QSGW gives 1T-SnSe2 (space group P-3m1) (+0.75% uniaxial strain along [1-100]) a calculated direct band gap of 2.056 eV. Measurements on unstrained SnSe2 (CdI2 type, P-3m1) find a smallest direct gap of 1.62 eV (single crystal, 300 K, forbidden direct transitions, optical absorption edge). DFT (PBEsol) predicts that Na<sub>2</sub>SrSbF (space group P4/mmm) has a G<sub>Hill</sub> of 27.31 GPa, a Young's modulus (Voigt–Reuss–Hill average) of 65.67 GPa, an elastic stiffness coefficient c<sub>11</sub> of 75.17 GPa, an elastic stiffness coefficient c<sub>12</sub> of 21.72 GPa and an elastic stiffness coefficient c<sub>13</sub> of 15.28 GPa.